Calculated properties

Q: What does r²SCAN+U give for the barium neodymium molybdenum oxide Ba2NdMoO6 (#2)?
A: The hole effective mass at 19° from the normal to the ab plane is 2.9 m_0, the hole effective mass at 44° from the b axis is 3.3 m_0 and the effective mass of holes at 44° to the bc-plane normal is 23 m_0.

Task: estimate the r²SCAN+rVV10 result for Nd2(XeF2)5(AsF6)6 (C2/m).
Answer: hole effective mass along the b axis 8.8 m_0

Task: estimate the DFT (r2SCAN) result for the indium aluminum sulfide In3Al13S21 (#8).
Answer: m*h,∥c 1.9 m_0, effective mass of holes normal to the (100) plane 13 m_0 and hole effective mass along the b axis 15 m_0

Task: estimate the DFT (r2SCAN) result for RbHo(SO4)2 (P-3).
Answer: hole effective mass in the ab plane 7.8 m_0 and m*h,∥c 18 m_0

Q: What does DFT (r2SCAN) give for the potassium silver oxide KAgO2 (#47)?
A: The hole eff. mass (a direction) is 1.3 m_0, the hole effective mass along the b axis is 1.9 m_0 and the m*h,∥c is 4.0 m_0.

Task: estimate the r²SCAN+U+rVV10 result for the thallium copper cobalt oxide Tl2CuCoO4 (#70).
Answer: m*h,∥c 0.67 m_0, hole effective mass along the b axis 1.7 m_0 and hole eff. mass (a direction) 5.9 m_0

Q: What does DFT (r2SCAN) give for the lithium calcium hafnium fluoride Li2CaHfF8 (#82)?
A: The hole effective mass in the ab plane is 21 m_0 and the m*h,∥c is 4.7 m_0.

Task: estimate the DFT (r2SCAN) result for Li3PtIn3O8 (R-3m).
Answer: hole effective mass in the ab plane 6.8 m_0 and m*h,∥c 5.1 m_0

Task: estimate the DFT (r2SCAN) result for CsTl2In3F12 (R-3m).
Answer: hole effective mass in the ab plane 20 m_0

Q: What does r²SCAN+rVV10 give for C14H14N2S3 (#2)?
A: The hole effective mass at 9° from [1−10] is 0.64 m_0 and the hole effective mass at 20° from [110] is 6.5 m_0.

Task: estimate the DFT (r2SCAN) result for the copper zinc oxide Cu2ZnO4 (#2).
Answer: effective mass of holes at 9° to the bc-plane normal 1.2 m_0, hole effective mass at 19° from the c axis 3.1 m_0 and hole effective mass at 16° from the b axis 5.0 m_0

Task: estimate the DFT (r2SCAN) result for the barium strontium plutonium nitride BaSrPuN3 (#15).
Answer: hole effective mass along the b axis 2.4 m_0, hole effective mass at 13° from the normal to the ab plane 3.3 m_0 and valence-band hole effective mass at an angle of 13° to a 11 m_0

Q: What does r²SCAN+rVV10 give for the barium silver plutonium chloride BaAg2PuCl8 (#2)?
A: The effective mass of holes at 19° to the ac-plane normal is 2.1 m_0, the hole effective mass at 18° from the c axis is 3.7 m_0 and the valence-band hole effective mass at an angle of 13° to a is 18 m_0.

Task: estimate the DFT (r2SCAN) result for Li2CdRuF8 (Cmmm).
Answer: hole effective mass along the b axis 24 m_0

Q: What does r²SCAN+rVV10 give for C8H6Br2O4 (#14)?
A: The hole effective mass at 4° from the c axis is 2.4 m_0, the effective mass of holes at 4° to the bc-plane normal is 4.6 m_0 and the hole effective mass along the b axis is 5.7 m_0.

Q: What does DFT (r2SCAN) give for the potassium copper palladium oxide KCuPdO2 (#74)?
A: The hole effective mass along the b axis is 0.68 m_0, the m*h,∥c is 2.8 m_0 and the hole eff. mass (a direction) is 3.6 m_0.